compound	symmetry	theory	result
AlMn₆Ge	P4/mmm	r²SCAN	germanium 4p occupation number per atom 3.6; centroid of the occupied Ge 4p PDOS (EF = 0) -3.87 eV
VTiLiO₅	C2/c	r²SCAN	titanium 3d occupation number per atom 1.9; occupied Ti 3d band center relative to the valence band maximum -3.04 eV; vanadium 3d occupation number per atom 2.9; occupied V 3d band center relative to the valence band maximum -3.47 eV; oxygen 2p occupation number per atom 4.8; occupied O 2p band center relative to the valence band maximum -2.25 eV